Relaxed structures from a DFT study of these cases:
- interstitial O in Ti2CN (I41/amd); O takes a site of N and pushes that atom out
- a neutral C vacancy in Ti2CN (I41/amd); reconstructed, with one N atom moved from its own site to a site of C
- O trapped at a vacancy of C in Ti2CN (I41/amd)
- a neutral N vacancy in Ti2CN (I41/amd)
- O trapped at a vacancy of N in Ti2CN (I41/amd)
- a neutral Ti vacancy in Ti2CN (I41/amd)
- O trapped at a vacancy of Ti in Ti2CN (I41/amd)
- O migration by the interstitial mechanism in Ti2CN (I41/amd); at rest O takes a site of N and pushes that atom out

They can include metastable forms, forms that only their symmetry keeps from distorting, and reference structures, such as a clean host or a free molecule. Many lattices were held, and may come from another functional. Learned potentials proposed many of the starting structures, and made any amorphous part.

A supercell (31 C, 32 N, 1 O and 64 Ti atoms), relaxed in r2SCAN:
128
Lattice="-8.5547 -8.5547 0 8.5547 -8.5547 0 0 8.5547 8.5935" pbc="T T T"
Ti -0.006 -14.959 0.041
C 0 -12.838 0.001
Ti -4.276 -10.7 0.024
N -2.139 -10.692 0.001
Ti 0.001 -10.702 0.026
Ti 4.279 -10.693 0.029
N 6.423 -10.676 0.008
C -4.282 -8.555 0
C -0.003 -8.555 0.001
C 4.286 -8.555 0.003
Ti -4.276 -6.411 0.024
N -2.139 -6.419 0.001
Ti 0.001 -6.409 0.026
Ti 4.279 -6.418 0.029
N 6.422 -6.434 0.009
C -4.278 -4.279 0
C 0 -4.273 0.001
C 4.277 -4.277 0
Ti -0.006 -2.151 0.041
N -0.005 -0.001 0.006
Ti 0.015 -12.831 2.128
C -4.276 -10.692 2.147
C -0.001 -10.691 2.149
Ti -4.283 -8.555 2.126
N -2.138 -8.555 2.148
Ti 0.004 -8.555 2.126
N 2.148 -8.555 2.144
Ti 4.202 -8.555 2.123
C -4.276 -6.419 2.147
C -0.001 -6.42 2.149
C 4.282 -6.423 2.147
N -6.416 -4.278 2.15
Ti -4.293 -4.28 2.126
Ti 0.015 -4.279 2.128
N 2.139 -4.278 2.15
Ti 4.262 -4.275 2.126
C -4.272 -2.133 2.148
C -0.005 -2.129 2.146
O -2.128 -0.001 2.136
Ti 0.083 -0.001 2.125
N 2.123 -0.001 2.138
C -0.006 2.128 2.146
Ti -2.139 -10.705 2.174
Ti 2.134 -10.712 2.172
Ti -6.411 -6.398 2.171
Ti -2.139 -6.406 2.174
Ti 2.134 -6.399 2.172
Ti 6.415 -6.338 2.176
N -2.139 -4.27 2.153
N 6.416 -4.286 2.153
Ti -2.139 -2.218 2.176
Ti 2.143 -2.158 2.171
C -2.139 -10.691 4.297
Ti 0.001 -10.701 4.271
N -4.277 -8.555 4.295
Ti -2.138 -8.555 4.319
N -0.001 -8.555 4.309
Ti 2.132 -8.555 4.328
Ti -4.279 -6.412 4.273
C -2.139 -6.42 4.297
Ti 0.001 -6.409 4.271
C 2.138 -6.417 4.298
Ti 4.282 -6.419 4.268
Ti -6.417 -4.277 4.328
N -4.279 -4.28 4.298
Ti -2.138 -4.281 4.33
N 0.001 -4.281 4.3
Ti 2.138 -4.279 4.328
N 4.276 -4.276 4.297
Ti 6.416 -4.275 4.33
C -6.417 -2.139 4.298
Ti -4.272 -2.137 4.268
C -2.139 -2.135 4.291
Ti -0.004 -2.137 4.266
C 2.139 -2.139 4.298
Ti 4.276 -2.144 4.273
N -4.269 -0.001 4.288
N -0.006 -0.001 4.277
Ti 2.145 -0.001 4.328
C -2.139 2.133 4.291
Ti -0.004 2.135 4.266
C 2.14 2.138 4.298
N 0.001 4.28 4.3
Ti -2.141 -0.001 4.372
Ti -2.137 -6.408 6.418
Ti 2.138 -6.414 6.422
C -2.138 -4.278 6.447
C 2.138 -4.278 6.446
Ti -6.417 -2.142 6.422
N -4.278 -2.14 6.448
Ti -2.138 -2.15 6.427
N 0.001 -2.139 6.449
Ti 2.137 -2.144 6.421
N 4.275 -2.14 6.444
Ti 6.417 -2.148 6.417
C -6.42 -0.001 6.447
C -2.138 -0.001 6.44
C 2.136 -0.001 6.443
N -4.278 2.138 6.448
Ti -2.138 2.149 6.427
N 0.001 2.138 6.449
Ti 2.137 2.142 6.421
N 4.275 2.139 6.444
C -2.138 4.277 6.447
C 2.138 4.276 6.446
Ti 0.007 -8.555 6.463
N 0.001 -6.424 6.452
Ti -4.279 -4.279 6.469
Ti 0.001 -4.28 6.47
Ti 4.276 -4.277 6.468
Ti -4.284 -0.001 6.469
Ti 0.005 -0.001 6.472
Ti 4.27 -0.001 6.459
C 6.419 -0.001 6.452
Ti 0.001 4.279 6.47
N 0.001 6.423 6.452
Ti 6.397 -0.001 8.506
Ti -2.141 -4.272 8.563
Ti 2.14 -4.276 8.563
N -6.422 -2.132 8.591
N 2.136 -2.14 8.591
Ti -6.399 -0.001 8.552
Ti -2.142 -0.001 8.572
Ti 2.138 -0.001 8.561
N -6.422 2.131 8.591
N 2.136 2.139 8.591
Ti -2.141 4.271 8.563
Ti 2.14 4.275 8.563

A supercell (31 C, 32 N, 1 O and 64 Ti atoms), relaxed in r2SCAN:
128
Lattice="-8.5547 -8.5547 0 8.5547 -8.5547 0 0 8.5547 8.5935" pbc="T T T"
Ti -0.001 -14.89 0.04
C 0 -12.839 0.004
Ti -4.268 -10.703 0.025
N -2.138 -10.691 0
Ti -0.001 -10.705 0.029
N 2.137 -10.691 0
Ti 4.268 -10.703 0.025
C 0 -8.555 0.001
N -6.433 -6.433 0
Ti -4.269 -6.406 0.025
N -2.138 -6.418 0
Ti -0.001 -6.404 0.029
N 2.137 -6.418 0
Ti 4.268 -6.406 0.025
N 6.432 -6.433 0
C -4.278 -4.277 0.001
C 0 -4.27 0.004
C 4.277 -4.277 0.001
Ti 0 -2.219 0.04
N -2.123 -2.121 0
N 2.122 -2.121 0
Ti -0.001 -12.831 2.141
C -4.277 -10.693 2.147
C 0 -10.689 2.149
C 4.276 -10.693 2.147
Ti -4.272 -8.554 2.132
N -2.138 -8.555 2.148
Ti 0 -8.555 2.132
N 2.137 -8.555 2.148
Ti 4.271 -8.555 2.132
C -4.277 -6.416 2.147
C -0.001 -6.42 2.149
C 4.276 -6.416 2.147
Ti -4.278 -4.277 2.126
Ti -0.001 -4.278 2.141
Ti 4.277 -4.277 2.126
C 0 -2.128 2.142
N -2.122 0 2.135
N 2.121 0 2.136
C -0.001 2.129 2.142
Ti -2.141 -10.697 2.175
Ti 2.14 -10.697 2.175
Ti -6.421 -6.42 2.168
Ti -2.141 -6.412 2.175
Ti 2.14 -6.412 2.175
Ti 6.42 -6.42 2.168
N -6.415 -4.275 2.152
N -2.14 -4.279 2.152
N 2.139 -4.279 2.152
N 6.415 -4.275 2.152
Ti -2.134 -2.134 2.168
Ti 2.134 -2.134 2.168
Ti 0 0 2.222
Ti -0.001 -10.712 4.269
Ti -2.154 -8.555 4.314
N 0 -8.555 4.319
Ti 2.153 -8.555 4.314
Ti -4.278 -6.408 4.273
C -2.14 -6.415 4.298
Ti -0.001 -6.397 4.269
C 2.14 -6.415 4.298
Ti 4.278 -6.408 4.273
Ti -6.41 -4.276 4.321
N -4.278 -4.277 4.296
Ti -2.145 -4.278 4.321
N 0 -4.28 4.3
Ti 2.144 -4.278 4.321
N 4.277 -4.277 4.296
Ti 6.409 -4.276 4.321
Ti 0 -2.157 4.28
C -6.415 -2.139 4.298
Ti -4.277 -2.146 4.273
C -2.141 -2.139 4.298
C 2.14 -2.139 4.298
Ti 4.276 -2.146 4.273
C 6.414 -2.139 4.298
N -4.276 0 4.295
Ti -2.154 0 4.324
N 0 0 4.277
Ti 2.153 0 4.324
N 4.275 0 4.295
C -2.141 2.139 4.298
C 2.14 2.139 4.298
Ti 0 2.157 4.28
N -0.001 4.28 4.3
Ti 0 -8.555 6.376
Ti -2.134 -6.42 6.427
Ti 2.133 -6.42 6.427
C -2.138 -4.276 6.447
C 2.138 -4.276 6.447
Ti -6.422 -2.135 6.427
N -4.275 -2.139 6.444
Ti -2.141 -2.143 6.42
N 0 -2.136 6.449
Ti 2.14 -2.143 6.42
N 4.274 -2.139 6.444
Ti 6.421 -2.135 6.427
C -2.136 0 6.446
C 2.135 0 6.446
N -4.275 2.14 6.445
Ti -2.141 2.143 6.42
N 0 2.136 6.449
Ti 2.14 2.143 6.42
N 4.274 2.14 6.444
C -2.139 4.276 6.447
C 2.138 4.276 6.447
C -2.131 -8.554 6.45
C 2.13 -8.554 6.45
N 0 -6.436 6.464
Ti -4.278 -4.277 6.468
Ti 0 -4.274 6.462
Ti 4.277 -4.277 6.468
Ti -4.274 0 6.455
Ti -0.001 0 6.463
Ti 4.273 0 6.455
Ti 0 4.274 6.462
N 0 6.436 6.465
Ti -2.148 -4.271 8.569
Ti 2.147 -4.271 8.569
Ti -6.342 0 8.555
C -4.288 0 8.591
Ti -2.144 0 8.568
Ti 2.143 0 8.568
C 4.287 0 8.591
Ti 6.341 0 8.555
O 8.554 0.001 8.592
Ti -2.148 4.271 8.569
Ti 2.147 4.271 8.569

A supercell (31 C, 32 N, 1 O and 64 Ti atoms), relaxed in r2SCAN:
128
Lattice="-8.5547 -8.5547 0 8.5547 -8.5547 0 0 8.5547 8.5935" pbc="T T T"
Ti 0.016 -14.954 0.033
C -0.002 -12.836 0.001
Ti -4.281 -10.696 0.024
N -2.14 -10.694 0.001
Ti 0.005 -10.701 0.026
N 2.147 -10.693 0.004
Ti 4.199 -10.697 0.027
C -4.284 -8.557 0
C -0.002 -8.557 0
C 4.289 -8.561 -0.001
N -6.423 -6.424 -0.001
Ti -4.293 -6.416 0.023
Ti 0.015 -6.413 0.025
N 2.137 -6.418 -0.001
Ti 4.257 -6.411 0.023
C -4.271 -4.27 0.001
C -0.007 -4.267 0.001
C 4.278 -4.276 0.001
Ti 0.079 -2.162 0.038
O -2.123 -2.123 0.001
N 2.123 -2.133 0.004
N -0.011 -0.011 0
Ti 0.001 -12.836 2.127
C -4.275 -10.693 2.147
C -0.003 -10.693 2.148
C 4.279 -10.693 2.144
Ti -4.28 -8.552 2.125
N -2.139 -8.557 2.147
Ti 0 -8.553 2.124
Ti 4.282 -8.559 2.121
C -4.279 -6.418 2.148
C 0 -6.419 2.15
C 4.276 -6.416 2.148
Ti -4.274 -4.274 2.121
N -2.139 -4.269 2.141
Ti -0.004 -4.273 2.123
Ti 4.275 -4.281 2.126
N 6.415 -4.276 2.148
C -0.002 -2.136 2.142
N -2.132 -0.011 2.132
Ti -0.007 -0.007 2.118
N 2.132 0 2.143
C -0.001 2.134 2.145
Ti -2.14 -10.695 2.17
Ti 2.134 -10.694 2.182
N 2.135 -8.554 2.151
Ti -6.417 -6.417 2.179
Ti -2.14 -6.42 2.18
Ti 2.138 -6.417 2.18
Ti 6.415 -6.412 2.179
N -6.419 -4.279 2.152
N 2.14 -4.28 2.152
Ti -2.139 -2.14 2.223
Ti 2.142 -2.139 2.181
Ti 0.004 -10.697 4.269
N 0 -8.555 4.307
Ti 2.136 -8.553 4.322
Ti -2.139 -8.546 4.315
Ti -4.28 -6.415 4.273
C -2.139 -6.416 4.296
Ti 0 -6.413 4.272
C 2.137 -6.417 4.298
Ti 4.276 -6.417 4.274
Ti -6.418 -4.279 4.321
N -4.279 -4.278 4.298
Ti -2.139 -4.286 4.325
N 0 -4.28 4.3
Ti 2.138 -4.281 4.321
N 4.276 -4.278 4.294
Ti 6.416 -4.287 4.314
C -6.418 -2.139 4.299
Ti -4.285 -2.14 4.279
C -2.14 -2.139 4.293
Ti 0.006 -2.14 4.277
C 2.139 -2.139 4.299
Ti 4.271 -2.14 4.271
C 6.415 -2.139 4.301
N -4.279 0 4.297
Ti -2.141 0.007 4.326
N 0 0 4.286
Ti 2.139 0.001 4.322
N 4.274 0 4.292
C -2.139 2.137 4.295
Ti 0 2.138 4.271
C 2.137 2.138 4.297
N 0 4.277 4.295
Ti -2.138 -6.413 6.412
Ti 2.136 -6.416 6.415
C -2.139 -4.274 6.447
C 2.137 -4.278 6.445
Ti -6.413 -2.14 6.416
N -4.277 -2.139 6.446
Ti -2.139 -2.141 6.424
N -0.002 -2.139 6.448
Ti 2.132 -2.141 6.415
Ti 6.416 -2.139 6.371
C -6.421 0 6.449
C -2.138 -0.003 6.446
C 2.135 0 6.444
N -4.28 2.136 6.444
Ti -2.139 2.137 6.411
N 0.001 2.135 6.445
Ti 2.137 2.14 6.413
N 4.274 2.141 6.444
C 2.138 4.276 6.445
Ti -0.008 -8.56 6.478
N 0 -6.423 6.452
Ti -4.279 -4.282 6.468
Ti 0 -4.282 6.47
Ti 4.281 -4.274 6.473
N 4.284 -2.139 6.452
Ti -4.279 0.003 6.466
Ti -0.001 0.002 6.47
Ti 4.281 -0.004 6.47
C 6.418 -0.004 6.453
C -2.139 4.281 6.451
Ti -0.005 4.282 6.474
N -0.008 6.423 6.461
Ti -2.142 -4.288 8.569
Ti 2.136 -4.294 8.57
Ti -6.399 0.017 8.561
Ti -2.144 0.011 8.568
Ti 2.137 0.016 8.57
Ti 6.395 0.087 8.556
N -2.139 2.145 8.589
N 6.421 2.126 8.589
Ti -2.142 4.195 8.566
Ti 2.145 4.258 8.57

A supercell (32 C, 31 N, 1 O and 64 Ti atoms), relaxed in r2SCAN:
128
Lattice="-8.5547 -8.5547 0 8.5547 -8.5547 0 0 8.5547 8.5935" pbc="T T T"
Ti 0.015 -14.969 0.022
C -0.002 -12.83 0
Ti -4.282 -10.694 0.023
N -2.139 -10.694 0
Ti 0.004 -10.694 0.023
N 2.147 -10.694 0.003
Ti 4.202 -10.694 0.027
C -4.277 -8.557 0
C -0.002 -8.557 0
C 4.282 -8.561 0
Ti -4.293 -6.419 0.022
Ti 0.015 -6.419 0.022
Ti 4.261 -6.414 0.022
C -4.272 -4.271 0
C -0.006 -4.272 0
C 4.278 -4.276 0
O -2.139 -2.139 0
Ti 0.074 -2.139 0.027
N 2.128 -2.139 0.003
C -0.006 -0.006 0
Ti 0.001 -12.835 2.124
C -4.276 -10.694 2.147
C -0.003 -10.694 2.147
C 4.279 -10.694 2.144
Ti -4.28 -8.552 2.124
N -2.139 -8.557 2.148
Ti 0.001 -8.552 2.124
Ti 4.281 -8.558 2.12
C -4.278 -6.417 2.148
C 0 -6.417 2.148
C 4.276 -6.415 2.148
Ti -4.274 -4.274 2.12
N -2.139 -4.268 2.141
Ti -0.005 -4.274 2.12
Ti 4.275 -4.281 2.124
N 6.415 -4.276 2.148
C -0.003 -2.139 2.144
N -2.139 -0.01 2.141
Ti -0.005 -0.004 2.12
C 0 2.139 2.148
Ti -2.139 -10.694 2.169
Ti 2.134 -10.694 2.18
N 2.136 -8.554 2.151
Ti -6.417 -6.416 2.178
Ti -2.139 -6.42 2.179
Ti 2.138 -6.416 2.178
Ti 6.415 -6.412 2.179
N -6.419 -4.279 2.151
N 2.14 -4.279 2.151
Ti -2.139 -2.139 2.224
Ti 2.142 -2.139 2.18
N 2.14 0.001 2.151
N 0 -12.833 4.293
Ti 0.004 -10.694 4.271
N -4.279 -8.555 4.293
N 0 -8.555 4.293
Ti 2.137 -8.553 4.32
Ti -2.139 -8.546 4.314
Ti -4.279 -6.415 4.273
C -2.139 -6.416 4.295
Ti 0 -6.415 4.273
C 2.138 -6.416 4.297
Ti 4.276 -6.417 4.273
Ti -6.417 -4.279 4.32
N -4.279 -4.278 4.297
Ti -2.139 -4.285 4.325
N 0 -4.278 4.297
Ti 2.139 -4.279 4.32
N 4.276 -4.278 4.293
Ti 6.415 -4.287 4.314
C -6.417 -2.139 4.298
Ti -4.285 -2.139 4.279
C -2.139 -2.139 4.293
Ti 0.007 -2.139 4.279
C 2.139 -2.139 4.299
Ti 4.271 -2.139 4.271
C 6.415 -2.139 4.301
N -4.279 0 4.297
Ti -2.139 0.008 4.325
N 0 0 4.297
Ti 2.139 0.002 4.32
C -2.139 2.138 4.295
Ti 0 2.138 4.273
C 2.138 2.138 4.297
Ti -2.139 -6.414 6.412
N 0.001 -6.414 6.445
Ti 2.138 -6.416 6.415
C -2.139 -4.274 6.446
C 2.137 -4.278 6.444
Ti -6.412 -2.139 6.416
N -4.277 -2.139 6.447
Ti -2.139 -2.139 6.424
N -0.002 -2.139 6.447
Ti 2.133 -2.139 6.416
Ti 6.415 -2.139 6.369
C -6.416 0 6.444
C -2.139 -0.004 6.446
C 2.137 0 6.444
N -4.28 2.136 6.445
Ti -2.139 2.136 6.412
N 0.001 2.136 6.445
Ti 2.138 2.138 6.415
N 4.275 2.14 6.445
C -2.139 4.281 6.45
C 2.138 4.277 6.444
Ti -0.005 -8.558 6.473
Ti -4.279 -4.282 6.469
Ti 0 -4.282 6.469
Ti 4.281 -4.274 6.473
N 4.284 -2.139 6.452
Ti -4.279 0.004 6.469
Ti 0 0.004 6.469
Ti 4.281 -0.003 6.473
C 6.415 -0.005 6.45
Ti -0.005 4.28 6.473
N -0.008 6.416 6.453
N 2.138 -6.416 8.592
Ti -2.139 -4.289 8.569
Ti 2.134 -4.294 8.57
Ti -6.412 0.016 8.57
Ti -2.139 0.011 8.569
Ti 2.134 0.016 8.57
Ti 6.415 0.079 8.565
N -2.14 2.146 8.588
N 2.138 2.138 8.592
N 6.415 2.131 8.588
Ti -2.139 4.197 8.565
Ti 2.142 4.261 8.57

A supercell (32 C, 32 N, 1 O and 63 Ti atoms), relaxed in r2SCAN:
128
Lattice="-8.5547 -8.5547 0 8.5547 -8.5547 0 0 8.5547 8.5935" pbc="T T T"
Ti -0.004 -14.954 0.012
C -4.262 -12.84 0.003
C 0.005 -12.839 0.003
Ti -4.238 -10.692 0.019
Ti -0.011 -10.701 0.003
Ti 4.237 -10.686 0.023
N 6.207 -10.632 0.016
C -4.278 -8.554 0
C 4.261 -8.543 0.001
Ti -4.279 -6.422 0.018
N -2.146 -6.423 0.004
Ti -0.001 -6.419 0.026
N 2.155 -6.422 0.004
Ti 4.292 -6.423 0.025
N 6.418 -6.417 -0.001
C -4.275 -4.281 0.003
C 0.065 -4.421 0.086
Ti 0.001 -12.828 2.117
C -0.002 -10.693 2.123
Ti -4.284 -8.562 2.116
N -2.142 -8.552 2.147
Ti 0.002 -8.561 2.12
N 2.141 -8.553 2.148
Ti 4.272 -8.558 2.124
C -4.279 -6.417 2.146
N -6.416 -4.283 2.148
Ti -4.279 -4.272 2.121
N -2.126 -4.269 2.142
Ti 4.289 -4.276 2.138
Ti 2.101 -2.151 2.128
Ti -2.108 -2.136 2.14
N -2.132 -0.009 2.14
Ti 0.002 -0.047 2.074
N 2.13 -0.016 2.133
C 0 2.129 2.148
Ti -2.134 -10.691 2.163
Ti 2.129 -10.695 2.161
C 4.266 -10.694 2.156
Ti -6.423 -6.427 2.157
Ti -2.136 -6.408 2.168
C 0.004 -6.421 2.166
Ti 2.143 -6.415 2.176
C 4.286 -6.42 2.152
Ti 6.426 -6.432 2.163
Ti 0.019 -4.266 2.234
N 2.153 -4.282 2.163
N 6.422 -4.281 2.152
C -0.002 -2.166 2.228
C 4.282 -2.14 2.151
Ti 0.003 -10.682 4.237
C 2.146 -10.694 4.287
N -4.281 -8.554 4.288
Ti -2.141 -8.556 4.308
Ti 2.141 -8.559 4.314
N 0.001 -8.544 4.275
Ti -4.283 -6.423 4.269
C -2.14 -6.417 4.3
Ti 0.002 -6.438 4.292
C 2.144 -6.42 4.306
Ti 4.285 -6.427 4.282
Ti -6.418 -4.272 4.317
N -4.278 -4.279 4.295
Ti -2.151 -4.273 4.324
N 0.004 -4.288 4.312
Ti 2.159 -4.276 4.329
N 4.282 -4.279 4.299
Ti 6.417 -4.275 4.314
Ti -4.28 -2.131 4.27
C -2.142 -2.138 4.301
Ti 0.003 -2.127 4.315
C 2.142 -2.14 4.3
Ti 4.275 -2.131 4.268
C 6.41 -2.138 4.29
N -4.276 -0.001 4.295
Ti -2.13 -0.007 4.314
N 0.002 0.001 4.297
Ti 2.13 -0.007 4.31
C -2.134 2.136 4.3
Ti 0.001 2.131 4.269
C 2.137 2.138 4.296
N 0.003 4.269 4.303
N 0.016 -10.629 6.239
Ti -2.135 -6.429 6.428
N 0 -6.42 6.448
Ti 2.135 -6.431 6.435
C -2.138 -4.283 6.443
C 2.143 -4.282 6.447
C 6.416 -4.269 6.442
Ti -6.455 -2.13 6.445
N -4.267 -2.139 6.442
Ti -2.141 -2.138 6.426
N -0.002 -2.136 6.448
Ti 2.14 -2.134 6.427
N 4.269 -2.137 6.441
Ti 6.434 -2.117 6.423
C -6.421 -0.008 6.449
C -2.139 0.006 6.442
C 2.137 0.006 6.44
C 6.418 -0.005 6.445
Ti -2.127 2.148 6.431
N 0.004 2.134 6.438
Ti 2.135 2.144 6.424
N 4.279 2.138 6.446
Ti 0 -8.605 6.488
Ti -4.27 -4.271 6.46
Ti 0.001 -4.276 6.463
Ti 4.277 -4.272 6.474
Ti -4.279 -0.011 6.477
Ti 0.002 -0.004 6.471
Ti 4.273 -0.001 6.472
N -4.274 2.137 6.452
Ti 0 4.34 6.487
C 2.13 4.289 6.457
O -0.311 5.325 8.236
C -0.003 -8.522 8.586
Ti -2.13 -4.278 8.573
Ti 2.129 -4.276 8.57
N -6.302 -2.161 8.586
N -2.127 -2.137 8.586
N 2.115 -2.135 8.585
Ti -6.454 -0.072 8.578
Ti 6.442 -0.065 8.581
Ti -2.134 -0.006 8.576
C -0.003 0.005 8.589
Ti 2.131 0.001 8.574
N -6.413 2.138 8.591
Ti 2.221 4.311 8.59
Ti -2.11 4.353 8.572

A supercell (32 C, 32 N, 1 O and 63 Ti atoms), relaxed in r2SCAN:
128
Lattice="-8.5547 -8.5547 0 8.5547 -8.5547 0 0 8.5547 8.5935" pbc="T T T"
Ti -0.003 -14.956 0.02
C 0.005 -12.837 0
Ti -4.241 -10.692 0.019
N -2.129 -10.692 0.001
Ti -0.01 -10.699 0.025
N 2.114 -10.691 0.001
Ti 4.238 -10.686 0.014
C -4.28 -8.556 0.001
C -0.004 -8.55 0.004
C 4.259 -8.543 0.001
N -6.416 -6.418 0.001
Ti -4.282 -6.424 0.023
Ti 0 -6.427 0.021
Ti 4.292 -6.425 0.022
N 6.416 -6.417 0.001
O -0.34 -3.233 0.33
Ti 0.002 -12.827 2.133
C -0.002 -10.691 2.14
Ti -4.278 -8.562 2.121
Ti 0 -8.559 2.126
Ti 4.268 -8.555 2.125
C -4.276 -6.417 2.145
N -6.412 -4.281 2.146
Ti -4.281 -4.274 2.123
N -2.128 -4.264 2.141
N 2.125 -4.265 2.132
Ti 4.286 -4.273 2.134
Ti 0.002 -4.23 2.116
Ti 2.109 -2.132 2.146
N -2.138 -0.007 2.145
Ti 0.001 -0.045 2.095
N 2.134 -0.009 2.14
C 0 2.134 2.148
Ti -2.134 -10.692 2.169
Ti 2.132 -10.688 2.168
N 2.136 -8.55 2.152
N -2.139 -8.549 2.151
Ti -6.42 -6.43 2.158
Ti -2.136 -6.408 2.165
C 0.002 -6.416 2.16
Ti 2.138 -6.411 2.17
C 4.279 -6.418 2.151
Ti 6.42 -6.429 2.165
N 6.417 -4.283 2.152
C -4.283 -2.138 2.157
Ti -2.127 -2.116 2.163
C 4.283 -2.139 2.154
C 0.019 -2.075 2.324
Ti 0.001 -10.69 4.25
N 0.003 -12.842 4.28
N -4.277 -8.556 4.294
Ti -2.131 -8.562 4.324
N 0 -8.554 4.293
Ti 2.128 -8.564 4.329
N 4.273 -8.555 4.3
C -6.412 -6.422 4.291
Ti -4.271 -6.427 4.268
C -2.136 -6.418 4.298
Ti -0.001 -6.421 4.278
C 2.137 -6.417 4.301
Ti 4.272 -6.426 4.279
Ti -6.395 -4.274 4.307
N -4.272 -4.278 4.291
Ti -2.141 -4.275 4.322
N 0.003 -4.288 4.286
Ti 2.142 -4.273 4.322
N 4.276 -4.278 4.296
Ti 6.398 -4.273 4.308
C -6.414 -2.14 4.297
Ti -4.282 -2.13 4.278
C -2.145 -2.138 4.303
Ti 0.003 -2.139 4.323
C 2.146 -2.14 4.309
Ti 4.275 -2.131 4.277
C 6.412 -2.139 4.296
Ti -2.136 -0.002 4.325
N 0 0.013 4.316
Ti 2.134 -0.004 4.323
C -2.141 2.136 4.297
Ti 0.002 2.124 4.265
N -0.003 -10.72 6.354
N -4.27 -6.421 6.444
Ti -2.128 -6.429 6.43
N -0.001 -6.422 6.448
Ti 2.129 -6.43 6.436
C -6.405 -4.282 6.431
C -2.133 -4.282 6.441
C 2.138 -4.284 6.445
N -4.267 -2.141 6.446
Ti -2.14 -2.136 6.432
Ti 2.135 -2.139 6.436
N 4.262 -2.138 6.442
C -2.142 0.003 6.447
C 2.138 0.001 6.444
C 6.422 -0.008 6.45
N -4.28 2.136 6.45
Ti -2.14 2.143 6.424
N 0.003 2.135 6.432
Ti 2.145 2.139 6.417
C -2.126 4.287 6.449
Ti 0.014 4.291 6.362
Ti -0.001 -8.608 6.508
Ti -4.267 -4.273 6.455
Ti 0.001 -4.276 6.477
Ti 4.273 -4.271 6.471
Ti -6.467 -2.15 6.463
N -0.003 -2.137 6.464
Ti 6.453 -2.136 6.451
C -6.428 -0.018 6.457
Ti -4.286 -0.012 6.48
Ti 0 -0.002 6.471
Ti 4.274 -0.004 6.471
C 0.071 4.128 8.523
C -0.004 -8.517 8.592
C -4.26 -4.286 8.59
Ti -2.131 -4.277 8.574
Ti 2.129 -4.277 8.573
N -6.305 -2.165 8.591
N 6.201 -2.07 8.566
Ti -6.457 -0.073 8.58
Ti 6.441 -0.064 8.578
Ti -2.135 -0.004 8.572
Ti 2.13 0.002 8.572
N -2.15 2.134 8.589
N 2.154 2.133 8.59
C -4.276 4.269 8.591
Ti -2.117 4.337 8.563
Ti 2.226 4.302 8.555

A supercell (32 C, 32 N, 1 O and 63 Ti atoms), relaxed in r2SCAN:
128
Lattice="-8.5547 -8.5547 0 8.5547 -8.5547 0 0 8.5547 8.5935" pbc="T T T"
N -2.145 -14.959 0
Ti -0.004 -14.939 0.018
Ti -4.237 -10.697 0.003
Ti 0.01 -10.684 0.017
Ti 4.244 -10.694 0.013
N 6.31 -10.691 0.021
C 4.271 -8.551 0
Ti -4.272 -6.413 0.016
Ti -0.004 -6.449 0.006
Ti 4.282 -6.414 0.017
C -4.281 -4.279 0.002
C 0.001 -4.341 0.017
O 0.375 -1.829 1.116
Ti -0.001 -12.82 2.129
C -0.005 -10.698 2.141
N -6.422 -8.559 2.135
Ti -4.27 -8.556 2.121
Ti -0.003 -8.562 2.126
Ti 4.265 -8.546 2.121
C -4.282 -6.422 2.148
C 4.278 -6.414 2.148
Ti -0.017 -4.359 2.101
Ti -4.291 -4.29 2.124
N 2.122 -4.265 2.132
Ti 4.283 -4.276 2.119
Ti 2.131 -2.142 2.121
N -2.133 -0.013 2.135
Ti -0.004 -0.005 2.08
Ti -2.129 -10.696 2.17
Ti 2.131 -10.697 2.167
C 4.257 -10.696 2.159
N -2.141 -8.559 2.152
N 2.138 -8.554 2.152
Ti -6.417 -6.413 2.171
Ti -2.149 -6.422 2.167
C -0.005 -6.429 2.152
Ti 2.143 -6.422 2.163
Ti 6.415 -6.412 2.167
N -6.421 -4.28 2.152
N -2.154 -4.29 2.15
N 6.417 -4.277 2.155
Ti -2.229 -2.155 2.154
C 4.278 -2.141 2.155
C -0.003 2.136 2.155
C -0.076 -2.189 2.303
Ti 0.004 -10.689 4.26
Ti -2.136 -8.566 4.326
N -0.002 -8.555 4.289
Ti 2.137 -8.559 4.325
N 4.272 -8.553 4.297
Ti -4.283 -6.423 4.28
C -2.142 -6.423 4.301
Ti -0.001 -6.426 4.281
C 2.139 -6.417 4.298
Ti 4.279 -6.41 4.277
Ti -6.425 -4.274 4.329
N -4.287 -4.282 4.299
Ti -2.143 -4.282 4.318
N -0.004 -4.293 4.299
Ti 2.135 -4.275 4.313
N 4.28 -4.275 4.297
Ti 6.423 -4.269 4.329
C -6.42 -2.138 4.3
Ti -4.293 -2.141 4.292
C -2.156 -2.143 4.3
Ti -0.009 -2.144 4.292
C 2.147 -2.141 4.301
Ti 4.28 -2.138 4.279
C 6.415 -2.138 4.303
Ti -2.139 0 4.315
N -0.005 0.015 4.297
Ti 2.132 -0.004 4.315
N 4.277 -0.004 4.296
C -2.138 2.141 4.3
Ti -0.001 2.14 4.283
C 2.135 2.137 4.3
N -0.001 4.275 4.295
N 0.005 -10.693 6.368
Ti -2.135 -6.42 6.425
N 0 -6.401 6.433
Ti 2.135 -6.414 6.422
C -2.139 -4.281 6.441
C 2.142 -4.278 6.438
N -4.253 -2.139 6.436
Ti -2.135 -2.14 6.417
N 0.006 -2.136 6.436
Ti 2.135 -2.14 6.424
C -6.418 -0.001 6.448
C -2.137 0.004 6.438
C 2.139 0.001 6.438
N -4.274 2.144 6.447
N -0.001 2.141 6.449
Ti 2.131 2.144 6.431
N 4.278 2.137 6.449
Ti -2.13 2.151 6.432
Ti -0.001 -8.58 6.507
Ti -4.273 -4.276 6.468
Ti -0.001 -4.275 6.465
Ti 4.285 -4.264 6.477
Ti -6.463 -2.139 6.474
N 4.273 -2.138 6.45
Ti 6.478 -2.138 6.48
Ti -4.271 -0.002 6.466
Ti -0.002 -0.003 6.468
Ti 4.281 -0.011 6.475
C 6.421 -0.006 6.45
C -2.128 4.289 6.459
Ti 0.001 4.324 6.511
C 2.133 4.282 6.451
C -0.023 -8.407 8.529
N -6.199 -2.157 8.515
C -4.265 -4.285 8.592
Ti -2.127 -4.27 8.571
C 0.003 -4.269 8.589
Ti 2.133 -4.275 8.568
N -2.112 -2.136 8.586
N 2.128 -2.138 8.588
Ti -6.417 -0.014 8.556
C -4.27 0.008 8.591
Ti -2.131 -0.005 8.567
C 0.002 -0.001 8.591
Ti 2.134 -0.001 8.571
Ti 6.441 -0.033 8.574
N -6.409 2.142 8.592
N -2.142 2.133 8.591
N 2.144 2.133 8.589
Ti -2.104 4.331 8.591
Ti 2.124 4.311 8.571
